DFT results

Crystal  Symmetry  Method  Result
FrRb₂Au₃Sb₂  #166  r²SCAN+rVV10  EFG tensor eigenvalue Vzz for Sb 0.106 ×10²¹ V/m²; (Vxx − Vyy)/Vzz at the Sb site 0.00; unsigned quadrupole coupling constant (QCC) of Sb 1.39 MHz; maximum antimony nuclear quadrupole resonance (NQR) frequency 0.418 MHz
Cs₂UI₄Cl₂  #12  r²SCAN+U  magnetic moment on the uranium atom 1.90 μB; magnetic moment on the chlorine atom -0.04 μB
KY₂NbO₆  #12  r²SCAN  splitting of the top two valence bands 0.09 eV
Sc2TeS2  Immm  r²SCAN+rVV10  average electron effective mass 0.66 m_0
Y6NiS4  Cmcm  r²SCAN  EFG tensor eigenvalue Vzz for Ni 5.06 ×10²¹ V/m²; (Vxx − Vyy)/Vzz at the Ni site 0.88; unsigned quadrupole coupling constant (QCC) of Ni 19.8 MHz; maximum nickel nuclear quadrupole resonance (NQR) frequency 11.1 MHz
La3GeN  P4/mbm  r²SCAN+rVV10  formation energy -1.08 eV per atom
C₆H₅N₂NaO₆  #5  r²SCAN+rVV10  elastic constant C11 93.2 GPa; elastic constant C12 15.9 GPa; elastic constant C13 15.6 GPa; elastic constant C22 38.9 GPa; elastic constant C23 11.2 GPa; elastic constant C33 31.5 GPa
Sr₆YGa(BO₃)₆  #148  r²SCAN  n(B 2p) per atom summed over filled states 1.0; occupied B 2p band center relative to the valence band maximum -4.01 eV; n(O 2p) per atom summed over filled states 5.0; occupied O 2p band center relative to the valence band maximum -2.31 eV
C₁₇H₁₂Cl₄N₂O₄  #2  r²SCAN+rVV10  formation energy -0.25 eV per atom
Ba4HgI5  Immm  r²SCAN+rVV10  average electron effective mass 1.90 m_0
Ca2CeZrN4  P2/m  r²SCAN  E_above_hull 22 meV per atom; cohesive energy Ec 5.75 eV per atom; density 5.28 g/cm^3
Sc2US4  Cmcm  r²SCAN  distance between the nearest scandium and sulfur atoms 2.55 Å; distance between the nearest uranium and sulfur atoms 2.80 Å